Compound  Space group  Theory  Result
Zn₃Au₂Pd₄  C2/m, No. 12  r2SCAN meta-GGA  cell volume per atom 14.9 Å^3/atom
AuCu₄Pd  P2₁/m, No. 11  r2SCAN meta-GGA  abs. cross section per particle volume (small sphere in water, 400–700 nm) 24 μm²/μm³; abs. cross section per particle volume (small sphere in water, 700–1350 nm) 3.5 μm²/μm³
TlSe-type InKS₂  -  r2SCAN meta-GGA  electron mass m* in the basal (ab) plane 0.42 m₀; electron effective mass along the c axis 0.23 m₀
Ca2RhAu  P4/mmm  r2SCAN meta-GGA  ΔEf -0.59 eV per atom
C₆H₅AsN₂S₂  P1̄, No. 2  r2SCAN+rVV10  second-order elastic constant C44 3.7 GPa; second-order elastic constant C55 5.6 GPa; second-order elastic constant C66 10.2 GPa; second-order elastic constant C14 -0.7 GPa; second-order elastic constant C15 -1.3 GPa; second-order elastic constant C16 1.3 GPa
PbH₄Se  Cmcm, No. 63  r2SCAN+rVV10  nearest-neighbour H–H distance 0.75 Å; distance between the nearest lead and selenium atoms 2.81 Å
Al₂AuCu₂  C2/m, No. 12  r2SCAN meta-GGA  magnitude of e²qQ/h at the Al site 2.59 MHz; highest ν_NQR(Al) 0.776 MHz
Mg₆CaSr₂  P6/mmm, No. 191  r2SCAN meta-GGA  strontium 4d density of states at the Fermi energy per eV per strontium atom 1.43; calcium 3d density of states at the Fermi energy per eV per calcium atom 0.88
Pt₂Pd₂La₃Ge₄  Immm, No. 71  r2SCAN meta-GGA  average QTAIM charge of La 1.61 e; average QTAIM charge of Pd -0.93 e; average QTAIM charge of Pt -0.92 e; average QTAIM charge of Ge -0.28 e
BaPt2In2  I4/mmm  r2SCAN meta-GGA  average Bader volume of Ba 26.7 Å3; average Bader volume of Pt 27.7 Å3; average Bader volume of In 22.1 Å3
C₁₈H₂₄CuN₂O₁₂  P1̄, No. 2  HSE06 hybrid DFT  theoretical electronic band gap 3.09 eV
Hf3Nb2In3  Immm  r2SCAN meta-GGA  resistivity–mean free path product along the worst axis 24.7 ×10⁻¹⁶ Ω m²